Computed values

## UPTe (I4/mmm), neutral P-on-Te antisite, 30-atom cell
DFT (PBEsol) results
electronic DOS in a window of about ±0.4 eV centered on the Fermi energy: 1.938 states/eV per atom
spin polarisation of the electronic states near the Fermi level: 60.67 %
total spin magnetic moment of the cell: 14.22 Bohr magnetons
maximum atom-resolved spin moment: 1.319 Bohr magnetons

## Sc₂Ge (P4/nmm)
SOGGA results
electronic DOS in a window of about ±0.4 eV centered on the Fermi energy: 0.914 states/eV per atom

## Ga₃BN₂P₂ (P3m1), neutral missing Ga atom (site 2 of 3), periodic cell with 32 atoms
DFT (PBEsol) results
electronic DOS in a window of about ±0.4 eV centered on the Fermi energy: 0.138 states/eV per atom

## La2Ir4AlSn3 (P-4m2), neutral Sn vacancy (5-fold site), 30-atom cell
r2SCAN meta-GGA results
electronic DOS in a window of about ±0.4 eV centered on the Fermi energy: 0.659 states/eV per atom

## Ti5Te4 (I4/m), Cr substituting for Ti (12-fold site), 1 in 15
HSE06 hybrid DFT results
electronic DOS in a window of about ±0.4 eV centered on the Fermi energy: 0.530 states/eV per atom

## La₂AuCu₄Sn₃ (C222), Cu-site Li (site 1 of 3), 1-in-12 replacement
DFT (PBEsol) results
electronic DOS in a window of about ±0.4 eV centered on the Fermi energy: 0.456 states/eV per atom

## RhIr2Te6 (C2/m), Sb substituting for Ir, 1 in 12
DFT (PBEsol) results
electronic DOS in a window of about ±0.4 eV centered on the Fermi energy: 0.335 states/eV per atom

## TiMoNi₄Si₉ (Cm), Ni-site Cu (site 4 of 4), 1-in-12 replacement
optPBE-vdW results
electronic DOS in a window of about ±0.4 eV centered on the Fermi energy: 0.441 states/eV per atom

## Y2Pt4Ge3Si (P-4m2)
DFT (PBEsol) results
electronic DOS in a window of about ±0.4 eV centered on the Fermi energy: 0.479 states/eV per atom

## Ni₅Ga₆ (C2/m), neutral interstitial O atom, periodic cell with 33 atoms
r2SCAN meta-GGA results
electronic DOS in a window of about ±0.4 eV centered on the Fermi energy: 0.380 states/eV per atom

## Ag₂Pd₄Al (P1)
DFT (PBEsol) results
electronic DOS in a window of about ±0.4 eV centered on the Fermi energy: 0.441 states/eV per atom
Ag₆Al–Pd₆Al mixing energy (R-3 endmembers as reference): -42.24 meV per atom

## La₃Pt₈Zn (Cm), neutral Pt-on-La antisite defect (next to 1 La, 12 Pt and 3 Zn), periodic cell with 36 atoms
HSE12s results
electronic DOS in a window of about ±0.4 eV centered on the Fermi energy: 0.394 states/eV per atom

## Mg₂NbIn (P4/mmm), In-site Cd, 1-in-8 replacement
DFT (PBEsol) results
electronic DOS in a window of about ±0.4 eV centered on the Fermi energy: 0.419 states/eV per atom

## Hf₂Zr₃C₂N₃ (Cm), neutral missing Zr atom (next to 3 C and 3 N), periodic cell with 30 atoms
r2SCAN meta-GGA results
electronic DOS in a window of about ±0.4 eV centered on the Fermi energy: 0.214 states/eV per atom

## ZrS (P4/nmm), Pd substituting for Zr, 1 in 16
r²SCAN+SOC results
remark: doubtful: the cells may differ in a second way, such as a distortion that only some of them made, so their differences needn't come from the stated change
electronic DOS in a window of about ±0.4 eV centered on the Fermi energy: 0.480 states/eV per atom

## PoSe (P4/mmm)
DFT (PBEsol) results
electronic DOS in a window of about ±0.4 eV centered on the Fermi energy: 0.639 states/eV per atom
polycrystalline Poisson's ratio ν (Hill average): 0.415

## HfZrTi₂N₄ (P4mm), Ti-site Nb (site 2 of 2), 1-in-8 replacement
DFT (PBEsol) results
electronic DOS in a window of about ±0.4 eV centered on the Fermi energy: 0.384 states/eV per atom

## Mn3FeCo10 (Pm)
HSE06 hybrid DFT results
electronic DOS in a window of about ±0.4 eV centered on the Fermi energy: 0.317 states/eV per atom
spin polarisation of the electronic states near the Fermi level: -32.00 %
maximum atom-resolved spin moment: 3.442 Bohr magnetons

## La₂Fe₃ (P-3m1), Fe-site Mn (6-fold site), 1-in-18 replacement
DFT (PBEsol) results
electronic DOS in a window of about ±0.4 eV centered on the Fermi energy: 1.266 states/eV per atom
spin polarisation of the electronic states near the Fermi level: 2.35 %
total spin magnetic moment of the cell: 22.14 Bohr magnetons
maximum atom-resolved spin moment: 1.647 Bohr magnetons

## SrRhAuGa2 (P4/nmm)
HSE06 hybrid DFT results
electronic DOS in a window of about ±0.4 eV centered on the Fermi energy: 0.325 states/eV per atom

## Na₂MnTiS₄ (P2/m), Mn-site Ag, 1-in-4 replacement
r2SCAN meta-GGA results
electronic DOS in a window of about ±0.4 eV centered on the Fermi energy: 0.261 states/eV per atom
spin polarisation of the electronic states near the Fermi level: 11.17 %
total spin magnetic moment of the cell: 4.426 Bohr magnetons
maximum atom-resolved spin moment: 4.295 Bohr magnetons

## TaNb₂ (Cmmm)
r2SCAN meta-GGA results
electronic DOS in a window of about ±0.4 eV centered on the Fermi energy: 1.334 states/eV per atom

## Y₄PSe₂S (P2/m), P-site Sb, 1-in-4 replacement
rVV10 results
electronic DOS in a window of about ±0.4 eV centered on the Fermi energy: 0.403 states/eV per atom

## Ti₆NbMoC₄ (R3m), neutral missing Ti atom (site 2 of 2), periodic cell with 24 atoms
r²SCAN+SOC results
electronic DOS in a window of about ±0.4 eV centered on the Fermi energy: 0.608 states/eV per atom